Calculated properties

Crystal	System	Method	Remark	Energy with the rutile phase taken as zero [meV per formula unit]
anatase TiO$_{2}$ co-doped with 1 Y substituting for Ti and 1 interstitial Li per 16 formula units	most stable arrangement identified, cell fully relaxed at 0 GPa	DFT-PBEsol	the same calculation in r2SCAN+rVV10 missed its lab check; the rutile cell can't hold a distortion that may lower it; these methods wrongly put other TiO2 phases below rutile	-70.3
Ta/Li co-substituted anatase TiO$_{2}$ with 3 Ta and 1 Li on the Ti sublattice per 16 f.u.	most stable arrangement identified, cell fully relaxed at 0 GPa	DFT-PBEsol	the same calculation in r2SCAN+rVV10 missed its lab check; the rutile cell can't hold a distortion that may lower it; these methods wrongly put other TiO2 phases below rutile	-34.1